Calculations on a (100) film of Sc4SiPS2 (about 10 Å thick, with Al for the outermost Sc) with PBEsol yield an electron work function of 4.69 eV.